Calculated properties

At the HSE06+D3 level, Al3InBr12 (space group C2) shows a calculated energy band gap of 4.18 eV.

At the vdW-DF2 level, ScGe2TaO8 (space group I-4m2) shows a calculated energy band gap of 3.08 eV.

At the r²SCAN+D4 level, a (110)-oriented surface of Cd2ZnSSe2 (space group Cmc21) (18.6 Å thick) shows a calculated energy band gap of 1.19 eV.

According to DFT (LDA), AuAlSe2 (space group I-42d) has a calculated energy band gap of 0.00 eV.